Calculated properties

compound	space group	method	remark	calculated gap between filled and empty bands at the mesh's k-points, which can be wider than the band gap (0 if under 0.1 eV) [eV]
orthorhombic NiLiNO4	Pnma	PBE+U	-	1.08
Ba2Co4Cu2As5	I4/mmm	GGA-PBE	-	0.00
CuPdFeF6	P42nm	PBE+U	-	0.13
triclinic TiFeInO5	P-1	PBE+U	-	2.15
Bi3CrNbO9	P21	PBE+U	-	0.88
monoclinic SrSb2Co2O7	C2	PBE+U	-	1.30
orthorhombic WCoO3F2	Cmcm	PBE+U	-	2.84
rhombohedral Fe2Cr15Gd2	R-3m	PBE+U	-	0.00
monoclinic FeTlNa5O4	Cc	r²SCAN	-	0.36
orthorhombic Co2SbAsO6	Cmcm	r²SCAN	-	1.94
monoclinic Mn9Sc2Tb3Si7	Pm	GGA-PBE	4f levels left out	0.00
NaYV3O8	P3m1	r²SCAN	-	0.33
Cs2CuVO4	Cmc21	PBE+U	-	1.99
monoclinic FeBaNO5	Cm	r²SCAN	-	0.00
monoclinic Mn2NiRb4O6	C2/m	r²SCAN	-	1.14
Ag2Ni3TaO8	R-3m	r²SCAN	-	0.00
monoclinic CoSb2MnO6	C2/c	r²SCAN	-	0.27
rhombohedral Ni6LaNaO8	R-3	r²SCAN	-	0.00
hexagonal Ga4Cu8Gd3	P6_3mc	PBE+U	-	0.00
Ba2FeGaO5	Ima2	r²SCAN	-	1.47
orthorhombic SnCo2Dy6	Immm	GGA-PBE	4f levels left out	0.00
Li6FeO4	P1	PBE+U	-	2.37
monoclinic Mn3BaO6	C2/m	r²SCAN	-	0.00
tetragonal Hg10NiEu2	I4/mmm	PBE+U	-	0.00
triclinic VHfSr2O6	P-1	r²SCAN	-	0.39
orthorhombic NiMnTl2F7	Imma	r²SCAN	-	0.80
Sr3CoNbO7	Aea2	r²SCAN	-	0.44
Lu3Ni2Cd2Ga4	Pmmn	GGA-PBE	-	0.00
monoclinic Co3Rb2CsF9	C2	r²SCAN	-	1.31
monoclinic V4CrRb2O13	C2	r²SCAN	-	0.50
orthorhombic Pb2Eu5P6	Pbam	PBE+U	-	0.00